[r2SCAN molecular dynamics] TiN(100) in which 2.8 N per nm² have been replaced by O, from an initially bare slab, recoil ejection of TiO from the surface, outward-normal kick to the whole TiO group incl. shared ligands, 3 Ti-N, 1 Ti-O and 4 O-Ti bonds to the surface, Ti 0.22 Å below the highest atom, 0.71 nm² cell, 0 K, one trajectory, 11.07 eV recoil: backward pull on the TiO unit 9.24 fs into the trajectory = 2.97 eV/Å, backward pull on the TiO unit 19.42 fs into the trajectory = 4.06 eV/Å, backward pull on the TiO unit 30.68 fs into the trajectory = 4.53 eV/Å, backward pull on the TiO unit 43.76 fs into the trajectory = 2.98 eV/Å, backward pull on the TiO unit 59.07 fs into the trajectory = 1.93 eV/Å, backward pull on the TiO unit 78.57 fs into the trajectory = 1.63 eV/Å